Computed values

MgZrAuIn [F-43m, #216] by PET-OMat-S (machine-learned potential) => atomic volume 20.6 A^3/atom